{"formula": "β-Si3N4", "sg": "P63/m", "case": "O on N's site next to a vacancy of N, charge +1, spin 1/2, on the N site with 3 Si at a mean 1.73 Å and the N site with 3 Si at a mean 1.74 Å, about Cs symmetry, nucleus: N with 3 Si at 1.71 to 1.75 Å, 3.6 Å from the atom with the most spin, mean of 2 alike", "xc": "r2SCAN on HSE06 geometries", "remark": "this charge is never the stable one; in a test radical the isotropic part was over 25% off the all-electron value", "isotropic ¹⁴N hfcc [MHz]": 8.43, "nitrogen-14 anisotropic hyperfine parameter (A∥ − a)/2 [MHz]": 1.21}
{"formula": "wurtzite aluminum nitride", "sg": "#186", "case": "N interstitial, charge +2, spin 1/2, about C1 symmetry, nucleus: N with 4 Al at 1.82 to 1.91 Å, 2.84 Å from the atom with the most spin", "xc": "r2SCAN on HSE06 geometries", "remark": "in a test radical the isotropic part was over 25% off the all-electron value", "isotropic ¹⁴N hfcc [MHz]": 6.46, "nitrogen-14 anisotropic hyperfine parameter (A∥ − a)/2 [MHz]": 1.91}
{"formula": "wurtzite gallium(III) nitride", "case": "H interstitial adjacent to a F interstitial, charge +1, spin 1/2, about C1 symmetry, nucleus: N with 4 Ga at 1.93 to 1.96 Å, 2.56 Å from the atom with the most spin", "xc": "r2SCAN on HSE06 geometries", "remark": "a lower, rearranged state exists; in a test radical the isotropic part was over 25% off the all-electron value", "isotropic ¹⁴N hfcc [MHz]": 13.8, "nitrogen-14 anisotropic hyperfine parameter (A∥ − a)/2 [MHz]": 4.46}
{"formula": "Si2N2O", "sg": "Cmc21", "case": "Cu on Si's site, charge +1, spin 2, about C1 symmetry, nucleus: N with 2 Si at 1.74 to 1.75 Å and 1 Cu at 1.88 Å, 1.88 Å from the atom with the most spin", "xc": "HSE06", "isotropic ¹⁴N hfcc [MHz]": 11.9, "nitrogen-14 anisotropic hyperfine parameter (A∥ − a)/2 [MHz]": 7.21, "quadrupolar coupling constant CQ for nitrogen-14 [MHz]": 3.31, "η": 0.25, "site spin magnetisation (Voronoi-cell integration) [electrons]": 0.740, "net s-electron spin within the atom's projector augmented-wave sphere [electrons]": 0.025}